First-principles data

* bare Cu(111) slab, surface Cu atom (bonded to 9 Cu, and to Cl and P of the adsorbate; 0.2 Å above the adsorbate-free surface's top heavy atom) beside reacted PCl3 (split into P (on Cu) and 3 × Cl (on Cu)), coverage 1.14 per nm²: r2SCAN+rVV10 (remark: other products may be lower) smallest bond length d(Cu–Cu) 2.47 angstrom, longest Cu–Cu bond 2.70 angstrom, surface–adsorbate Cu–Cl bond length 2.40 angstrom, surface–adsorbate Cu–P bond length 2.65 angstrom